DFT results

According to HISS, interstitial O near the interfaces of the HfO2/SiO2 stack on Si(110) (3.5 Å into the amorphous HfO2 from interface 3, the second interface of SiO2 with HfO2, bonded to 1 Hf + 1 Si at charge 0, bonded to 2 Hf + 1 Si at charge -2) (remark: one site in one model; the defect moves or rebonds away from this site; its depth differs with its charge; the same calculation in HSE06 missed its lab check) has a transition level above valence band of Si (0/-2) of 0.18 eV.